DFT results

Within CCSD(T)//ωB97X-D3(BJ), the gas-phase dissociation Bi(OMe)3 → Bi(OMe)2 + OCH3 (remark: not checked against measurements) is found to have a bond cleavage energy at 0 K of 2.86 eV. Within PBE0-D3(BJ)//ωB97X-D3(BJ), the gas-phase dissociation CuClBr → CuBr + Cl (remark: not checked against measurements; the double hybrid and the other functionals disagree) is found to have a bond cleavage energy at 0 K of 2.75 eV. the gas-phase dissociation Hf(OMe)4(OH2) → Hf(OMe)3(OH2) + OCH3 was studied in PBE0-D3(BJ)//ωB97X-D3(BJ) (remark: not checked against measurements), where its bond cleavage energy at 0 K equals 4.92 eV. the gas-phase dissociation InH2(NEt2) → InH(NEt2) + H was studied in CCSD(T)//ωB97X-D3(BJ) (remark: not checked against measurements), where its bond cleavage energy at 0 K equals 3.04 eV. SOBr2 → SBr2 + O (gas phase) was studied in CCSD(T)//ωB97X-D3(BJ) (remark: not checked against measurements), where its bond cleavage energy at 0 K equals 4.13 eV. Within PBE0-D3(BJ)//ωB97X-D3(BJ), the gas-phase dissociation tBu-dad → (CH3)3CNCHCNC(CH3)3 + H (parent molecule: 1,4-di-tert-butyl-1,4-diazabutadiene) (remark: not checked against measurements) is found to have a bond cleavage energy at 0 K of 3.80 eV. SnFCl → SnCl + F (gas phase) was studied in ωB97M-V//ωB97X-D3(BJ) (remark: not checked against measurements), where its bond cleavage energy at 0 K equals 5.07 eV. Within PBE0-D3(BJ)//ωB97X-D3(BJ), CF3CN → CF3C + N (gas phase) (parent molecule: trifluoroacetonitrile) (remark: not checked against measurements) is found to have a bond cleavage energy at 0 K of 9.20 eV. NHF → NF + H (gas phase) was studied in CCSD(T)//ωB97X-D3(BJ) (remark: not checked against measurements), where its bond cleavage energy at 0 K equals 3.15 eV. Within CCSD(T)//ωB97X-D3(BJ), RhFCl2 → RhCl2 + F (gas phase) (remark: not checked against measurements) is found to have a bond cleavage energy at 0 K of 2.90 eV. Within CCSD(T)//ωB97X-D3(BJ), TaHF3 → TaHF2 + F (gas phase) (remark: not checked against measurements; a ground state's spin is unsure) is found to have a bond cleavage energy at 0 K of 5.98 eV. Within ωB97M-V//ωB97X-D3(BJ), the gas-phase dissociation TiF4(thf) → TiF4 + THF (thf: tetrahydrofuran) (remark: not checked against measurements) is found to have a bond cleavage energy at 0 K of 0.74 eV. the gas-phase dissociation SnMe3(OH) → SnMe2(OH) + CH3 was studied in PBE0-D3(BJ)//ωB97X-D3(BJ) (remark: not checked against measurements), where its bond cleavage energy at 0 K equals 2.83 eV. H2SO4 → HOSO3 + H (gas phase) (parent molecule: sulfuric acid) was studied in ωB97M-V//ωB97X-D3(BJ) (remark: not checked against measurements), where its bond cleavage energy at 0 K equals 4.66 eV. the gas-phase dissociation Rh(acac)(C2H4)2 → Rh(acac)(C2H4) + C2H4 (acac: acetylacetonato) was studied in B2GP-PLYP-D3(BJ)//ωB97X-D3(BJ) (remark: not checked against measurements), where its bond cleavage energy at 0 K equals 1.97 eV. Within r2SCAN-D4//ωB97X-D3(BJ), the gas-phase dissociation AsMe2Ph → AsMePh + CH3 (remark: not checked against measurements) is found to have a bond cleavage energy at 0 K of 2.38 eV. the gas-phase dissociation BMe2(OMe) → BMe(OMe) + CH3 was studied in CCSD(T)//ωB97X-D3(BJ) (remark: not checked against measurements), where its bond cleavage energy at 0 K equals 4.35 eV. Within PBE0-D3(BJ)//ωB97X-D3(BJ), the gas-phase dissociation SnCl2(OEt) → SnCl2 + OEt (remark: not checked against measurements; a structure keeps a stray imaginary mode) is found to have a bond cleavage energy at 0 K of 1.24 eV. gas-phase Ge(SiH3)2 fragmentation yielding Ge(SiH3) and SiH3 was studied in r2SCAN-D4//ωB97X-D3(BJ) (remark: not checked against measurements), where its bond cleavage energy at 0 K equals 2.37 eV. the gas-phase dissociation GeMe2(OMe)2 → GeMe(OMe)2 + CH3 was studied in PBE0-D3(BJ)//ωB97X-D3(BJ) (remark: not checked against measurements), where its bond cleavage energy at 0 K equals 3.34 eV. Within B2GP-PLYP-D3(BJ)//ωB97X-D3(BJ), the gas-phase dissociation ZrPhCl3 → ZrCl3 + Ph (remark: not checked against measurements) is found to have a bond cleavage energy at 0 K of 3.60 eV. Within B2GP-PLYP-D3(BJ)//ωB97X-D3(BJ), the gas-phase dissociation ZrCpMe3 → ZrMe3 + Cp (remark: not checked against measurements) is found to have a bond cleavage energy at 0 K of 4.64 eV. SiHClBr → SiHBr + Cl (gas phase) was studied in B2GP-PLYP-D3(BJ)//ωB97X-D3(BJ) (remark: not checked against measurements), where its bond cleavage energy at 0 K equals 3.35 eV. the gas-phase dissociation 4-ClC6H4NH2 → C6H4Cl (SMILES Clc1cc[c]cc1) + NH2 (parent molecule: 4-chloroaniline) was studied in PBE0-D3(BJ)//ωB97X-D3(BJ) (remark: not checked against measurements), where its bond cleavage energy at 0 K equals 4.43 eV. Within r2SCAN-D4//ωB97X-D3(BJ), the gas-phase dissociation CN → N + C (parent molecule: cyano radical) (remark: not checked against measurements) is found to have a bond cleavage energy at 0 K of 7.58 eV. Within PBE0-D3(BJ)//ωB97X-D3(BJ), the gas-phase dissociation Mo(cod)(CO)4 → Mo(CO)4 + cod (cod: 1,5-cyclooctadiene) (remark: not checked against measurements) is found to have a bond cleavage energy at 0 K of 2.31 eV. Within ωB97M-V//ωB97X-D3(BJ), RuFCl2 → RuFCl + Cl (gas phase) (remark: not checked against measurements) is found to have a bond cleavage energy at 0 K of 2.34 eV. gas-phase Ru(CO)(NH3) fragmentation yielding Ru(NH3) and CO was studied in r2SCAN-D4//ωB97X-D3(BJ) (remark: not checked against measurements; a ground state's spin is unsure), where its bond cleavage energy at 0 K equals 3.22 eV. WSF3 → WSF2 + F (gas phase) was studied in B2GP-PLYP-D3(BJ)//ωB97X-D3(BJ) (remark: not checked against measurements), where its bond cleavage energy at 0 K equals 4.86 eV. Within r2SCAN-D4//ωB97X-D3(BJ), the gas-phase dissociation AlH(OMe)2 → Al(OMe)2 + H (remark: not checked against measurements) is found to have a bond cleavage energy at 0 K of 3.48 eV. Within ωB97M-V//ωB97X-D3(BJ), the gas-phase dissociation RhCp(CO) → Rh(CO) + Cp (remark: not checked against measurements; unsure, as CCSD(T) disagrees; a ground state's spin is unsure) is found to have a bond cleavage energy at 0 K of 2.84 eV. Within PBE0-D3(BJ)//ωB97X-D3(BJ), the gas-phase dissociation Si(nPr)(OMe) → Si(OMe) + nPr (remark: not checked against measurements) is found to have a bond cleavage energy at 0 K of 2.85 eV.